Calculated properties

| Crystal | System | Functional | Remark | E_vert(+2 → +1) − EV in 4H-SiC [eV] | Lattice relaxation energy following the vertical +2 → +1 transition [eV] | E_vert(+1 → +2) − EV in 4H-SiC [eV] | Lattice relaxation energy following the vertical +1 → +2 transition [eV] | Configuration coordinate displacement ΔQ for the +2/+1 transition [amu^½ Å] |
|---|---|---|---|---|---|---|---|---|
| near-interface V_Si at SiO2/4H-SiC(11-20) | 3.8 Å into the 4H-SiC from interface 1, at a site bonded to 4 C | HSE06 | one site in one model; the defect moves or rebonds away from this site; this method missed its lab check | 1.51 | 0.37 | 0.75 | 0.38 | 0.8 |